compound	space group	method	result
SrNi6Ge4	P-6m2	r2SCAN meta-GGA	electron occupation of the 3d subshell per nickel atom 8.9; centre of gravity of the occupied Ni 3d states with respect to the Fermi energy -2.11 eV; electron occupation of the 4s subshell per germanium atom 1.5; centre of gravity of the occupied Ge 4s states with respect to the Fermi energy -9.35 eV; electron occupation of the 4p subshell per germanium atom 3.1; centre of gravity of the occupied Ge 4p states with respect to the Fermi energy -3.96 eV
Ca$_2$Mg$_{12}$Al$_7$	#147	r2SCAN meta-GGA	electron occupation of the 3p subshell per aluminum atom 3.4; centre of gravity of the occupied Al 3p states with respect to the Fermi energy -2.31 eV
K$_2$HfBr$_2$Cl$_4$	#12	r2SCAN+rVV10	electron occupation of the 3p subshell per potassium atom 6.0; occupied K 3p band center relative to the valence band maximum -11.65 eV; electron occupation of the 5d subshell per hafnium atom 2.5; electron occupation of the 4p subshell per bromine atom 5.5; occupied Br 4p band center relative to the valence band maximum -0.93 eV; electron occupation of the 3p subshell per chlorine atom 5.5
K$_4$AmP$_2$S$_8$	#72	r2SCAN+rVV10	electron occupation of the 3p subshell per potassium atom 6.0; occupied K 3p band center relative to the valence band maximum -15.35 eV; electron occupation of the 6d subshell per americium atom 1.5; electron occupation of the 5f subshell per americium atom 6.9; occupied Am 5f band center relative to the valence band maximum -0.16 eV; electron occupation of the 3p subshell per phosphorus atom 2.8
BaSn2O3	C2/c	r2SCAN meta-GGA	electron occupation of the 2p subshell per oxygen atom 5.1; occupied O 2p band center relative to the valence band maximum -3.47 eV
C$_{15}$H$_{14}$N$_2$O$_3$	#9	r2SCAN+rVV10	electron occupation of the 2p subshell per nitrogen atom 3.2; occupied N 2p band center relative to the valence band maximum -4.13 eV
La$_{11}$Ag$_9$Au$_4$	#65	r2SCAN meta-GGA	electron occupation of the 5d subshell per gold atom 9.5; centre of gravity of the occupied Au 5d states with respect to the Fermi energy -5.28 eV
VFe$_4$Pd	#216	r2SCAN meta-GGA	electron occupation of the 3d subshell per vanadium atom 3.8; centre of gravity of the occupied V 3d states with respect to the Fermi energy -1.75 eV; electron occupation of the 3d subshell per iron atom 6.7; centre of gravity of the occupied Fe 3d states with respect to the Fermi energy -2.62 eV; electron occupation of the 4d subshell per palladium atom 9.3; centre of gravity of the occupied Pd 4d states with respect to the Fermi energy -3.30 eV
Cu$_4$ZnIn	#216	r2SCAN meta-GGA	electron occupation of the 5p subshell per indium atom 2.9; centre of gravity of the occupied In 5p states with respect to the Fermi energy -3.73 eV
MgIrAsO$_6$	#163	r2SCAN meta-GGA	electron occupation of the 5d subshell per iridium atom 6.4; centre of gravity of the occupied Ir 5d states with respect to the Fermi energy -4.31 eV; electron occupation of the 4s subshell per arsenic atom 0.7; centre of gravity of the occupied As 4s states with respect to the Fermi energy -10.31 eV; electron occupation of the 4p subshell per arsenic atom 1.1; centre of gravity of the occupied As 4p states with respect to the Fermi energy -6.94 eV
Ra$_2$CeOsO$_6$	#225	r2SCAN meta-GGA	electron occupation of the 2p subshell per oxygen atom 4.9; centre of gravity of the occupied O 2p states with respect to the Fermi energy -4.50 eV
KAgCoBr$_4$	#82	r2SCAN+U+rVV10	electron occupation of the 4p subshell per bromine atom 5.6; occupied Br 4p band center relative to the valence band maximum -2.13 eV
Cs$_2$Pd(NO$_3$)$_4$	#14	r2SCAN meta-GGA	electron occupation of the 2p subshell per oxygen atom 4.5; occupied O 2p band center relative to the valence band maximum -4.04 eV
Ca$_3$Th$_2$UN$_6$	#12	r2SCAN meta-GGA	electron occupation of the 5f subshell per uranium atom 2.6; centre of gravity of the occupied U 5f states with respect to the Fermi energy -2.26 eV; electron occupation of the 2p subshell per nitrogen atom 4.1; centre of gravity of the occupied N 2p states with respect to the Fermi energy -3.55 eV
VCrCoIr	#47	r2SCAN meta-GGA	electron occupation of the 5d subshell per iridium atom 7.9; centre of gravity of the occupied Ir 5d states with respect to the Fermi energy -3.89 eV
EuBS$_3$O$_{12}$	#15	r2SCAN meta-GGA	electron occupation of the 5d subshell per europium atom 1.1; occupied Eu 5d band center relative to the valence band maximum -4.64 eV; electron occupation of the 4f subshell per europium atom 6.2; occupied Eu 4f band center relative to the valence band maximum -1.08 eV; electron occupation of the 2p subshell per boron atom 1.1; occupied B 2p band center relative to the valence band maximum -7.87 eV